Calculated properties

According to RPBE on r2SCAN geometries, the recoil ejection of H from the surface of hydrogen-terminated silicon (110) surface (one H per topmost atom) after uptake of 4.8 HF per square nanometer (primary knock-on atom H, 0.05 Å deeper than the outermost atom, 1 H–Si bond to the slab, directed along the normal toward vacuum, 1.25 nm² cell, 0 K) (remark: the same calculation in r2SCAN missed its lab check on differences between elements' cohesive energies) has an E_removal (neutral H to infinite separation, unrelaxed) of 3.69 eV. According to HSE06 on r2SCAN geometries, the recoil ejection of Br from the surface of amorphous HfO2 with 6.7 OH per nm², then modified (OH replaced by Br: 0.8 per nm²) (kick along the outward normal to the Br atom, which has 1 Br-Hf bond to the surface and is outermost, 1.19 nm² cell at 0 K) (remark: not checked against measurements; a learned potential made the glass) has an E_removal (neutral Br to infinite separation, unrelaxed) of 5.13 eV.